harmonic transition-state theory on RPBE//rev-vdW-DF2 run on surface step Ru(p-cymene)(1,3-chd)* → Ru(cyclo[C(C(CH3)2)CHCHC(CH3)CHCH])(1,3-chd)* + H* on CO-precovered Ru(0001) (5.7 CO nm⁻²), 1.59 nm² cell, chd: 1,3-cyclohexadiene, cymene: p-cymene (remark: any barrier to entering the layer is left out; may be too fast, as any rise to the separated fragments isn't counted) finished: log10 of the reaction probability per collision from the gas (300 °C, if the layer doesn't block it) = -29.5
harmonic transition-state theory on rev-vdW-DF2 run on transfer of one hydrogen atom from CH3CH(CH3)OH* to the surface, leaving CH3CH(CH3)O*, on Mo(110) initially covered with 2.3 EtCp groups/nm², in-plane cell area 1.75 nm² (remark: this method missed its lab check on clean surfaces' barriers; any barrier to entering the layer is left out; may be too fast, as any rise to the separated fragments isn't counted) finished: log10 of the reaction probability per collision from the gas (300 °C, if the layer doesn't block it) = -0.6
harmonic transition-state theory on optB88-vdW//rev-vdW-DF2 run on CH3OH* → CH3* + OH* on Ir(111) precovered with 9.7 O atoms/nm², in-plane cell area 1.03 nm² (remark: the same calculation in rev-vdW-DF2 missed its lab check on clean surfaces' barriers; the barrier may be too high, as the path starts above the reactants' lowest state; the layer rearranges into a higher form than its reference, and a lower one may exist; the search may have missed a lower arrangement of the layer) finished: log10 of the reaction probability per collision from the gas (300 °C, if the layer doesn't block it) = -17.6